First-principles data

Li5OsO6 (C2/m), 189Os Mössbauer spectrum by r2SCAN → Os Mössbauer isomer shift with respect to the ¹⁸⁹Ir source -1.93 mm/s
monoclinic NaO₆OsPr₂ (P2₁/c), 189Os Mössbauer spectroscopy by r2SCAN → Os Mössbauer isomer shift with respect to the ¹⁸⁹Ir source -0.18 mm/s
RbNaOs2O8 (C2/m), 189Os Mössbauer spectrum by r2SCAN → Os Mössbauer isomer shift with respect to the ¹⁸⁹Ir source -2.56 mm/s
rhombohedral Eu₆O₁₂Os (R3̄), 189Os Mössbauer spectroscopy by r2SCAN → Os Mössbauer isomer shift with respect to the ¹⁸⁹Ir source -0.99 mm/s